ordered Hf0.5Zr0.5Se (Pmmn) by r2SCAN+rVV10 -> density 8.96 g/cm³, energy above competing phases 280 meV/atom, cohesive energy 5.72 eV/atom, states at Fermi level 0.17 per eV per atom
LiMnP(011) surface (Pnma) by r2SCAN -> ionization energy 3.55 eV